Computed values

CuPt-ordered InGaP2 [R3m]
functional: HSE06@PBE
calculated band gap Eg: 1.48 eV
lab value: band gap 1.8 eV (CuPt-ordered, 298 K, approximate, spontaneously ordered sample)